Calculated properties

[r2SCAN] MgTa₃B₈ (space group P6/mmm, #191): colour CIELAB (L*) = 78, colour CIELAB (a*) = 8, colour CIELAB (b*) = 4, colour CIELAB (C*) = 9
[r²SCAN+rVV10] C6H16N2S4W (space group P-1): mean Bader basin volume (N) = 12.2 Å³, mean Bader basin volume (H) = 5.2 Å³, mean Bader basin volume (W) = 15.3 Å³, mean Bader basin volume (C) = 7.8 Å³, mean Bader basin volume (S) = 34.4 Å³
[r²SCAN+rVV10] SiSe₂ (space group P4̄m2, #115): field gradient Vzz (Si) = 0.172 ×10²¹ V/m², field gradient's asymmetry (Si) = 0.00, field gradient Vzz (Se) = -40.0 ×10²¹ V/m², field gradient's asymmetry (Se) = 0.47
[r²SCAN+rVV10] Ag₂MgSnSe₄ (space group I4̄2m, #121): electrons per atom (filled shells, Ag 4d) = 9.8, band centre from the valence band top (filled shells, Ag 4d) = -3.28 eV, electrons per atom (filled shells, Sn 5s) = 1.3, band centre from the valence band top (filled shells, Sn 5s) = -8.41 eV, electrons per atom (filled shells, Sn 5p) = 2.0, electrons per atom (filled shells, Se 4p) = 4.9
[r2SCAN] Sr₂PtZn₆ (space group P3̄m1, #164): states at the Fermi level = 0.38 per eV per atom
[r2SCAN] ScTaPd₂Sn₂ (space group Pmn2₁, #31): mean Bader charge (Sc) = 1.61 e, mean Bader charge (Ta) = 1.37 e, mean Bader charge (Pd) = -1.41 e, mean Bader charge (Sn) = -0.08 e
[r2SCAN] Nb₃V₃Ir₂ (space group R32, #155): reflectance (450 nm) = 63 %, reflectance (550 nm) = 67 %, reflectance (633 nm) = 66 %, reflectance (650 nm) = 66 %
[r²SCAN+rVV10] Tl₂Sn₃Te₄ (space group C2/m, #12): states at the Fermi level per eV per atom of its element (Tl 6s) = 0.003, states at the Fermi level per eV per atom of its element (Tl 6p) = 0.016, states at the Fermi level per eV per atom of its element (Sn 5s) = 0.005, states at the Fermi level per eV per atom of its element (Sn 5p) = 0.019, states at the Fermi level per eV per atom of its element (Te 5s) = 0.002, states at the Fermi level per eV per atom of its element (Te 5p) = 0.011
[r2SCAN] Co5InGa4 (space group P4/mmm): electrons per atom (filled shells, Co 3d) = 8.0, band centre from the Fermi level (filled shells, Co 3d) = -1.89 eV, electrons per atom (filled shells, In 5s) = 1.0, band centre from the Fermi level (filled shells, In 5s) = -7.04 eV, electrons per atom (filled shells, In 5p) = 2.3, band centre from the Fermi level (filled shells, In 5p) = -4.40 eV
[r2SCAN] Mg₂RhZn₆ (space group P4₂/mnm, #136): formation energy = -0.19 eV/atom
[r²SCAN+U] Sr3Cr2O6 (space group I4/mmm): electrons per atom (filled shells, Cr 3d) = 4.2, band centre from the Fermi level (filled shells, Cr 3d) = -2.85 eV, electrons per atom (filled shells, O 2p) = 5.2, band centre from the Fermi level (filled shells, O 2p) = -3.52 eV
[r2SCAN] Ta₃VMo₈ (space group Immm, #71): formation energy = -0.15 eV/atom